| formula | symmetry | system | method | result |
|---|---|---|---|---|
| monoclinic ordered RuSb₀.₂₅As₀.₇₅ | Pm, No. 6 | - | DFT-r2SCAN | magnetization M 0.00 μB per atom |
| orthorhombic KCaBiF₆ | Cmcm, No. 63 | - | DFT-r2SCAN | B0 74 GPa |
| monoclinic ordered CuSiAsSe₀.₂₅S₀.₇₅ | Pm, No. 6 | Hᵢ | the study of a defect (r²SCAN, against HSE06's band edges) | mid-gap defect formation energy in the most favourable chemical-potential limit 1.61 eV |
| Zr4O11H6 | C2 | - | DFT-r2SCAN | crystal density 4.37 g cm⁻³; energy relative to competing phases 33 meV/atom; E_coh per atom 5.79 eV/atom |
| NbNi5Cu2Te2 | I4/mmm | - | DFT-r2SCAN | crystal density 8.84 g cm⁻³; energy relative to competing phases 117 meV/atom; E_coh per atom 4.30 eV/atom; DOS at the Fermi level 0.44 per eV per atom |
| CaScHf2ON3 | P4/nmm | - | DFT-r2SCAN | G-modulus 150 GPa; E 360 GPa |
| monoclinic Li₇Ti₄O₁₂ | P2/m, No. 10 | - | r²SCAN+U | heat of formation -2.77 eV/atom |
| ZnBe2Te3 | Cc | (010) surface | DFT-r2SCAN | γ_surf 0.38 J m-2 |
| orthorhombic Zr₈Ga₃Ge₁₁AsTe | Amm2, No. 38 | - | DFT-r2SCAN | average volume per atom 18.7 Å3/atom |
| Si39C41 | Pm | - | DFT-HSE06 | theoretical band gap Eg 2.80 eV |
| cubic CaLu₂O₄ | Fd3̄m, No. 227 | - | DFT-r2SCAN | theoretical band gap Eg 4.24 eV |
| rhombohedral CoMnSnF₆ (112̄0) surface | R3, No. 146 | - | DFT-r2SCAN | γ_surf 0.39 J m-2 |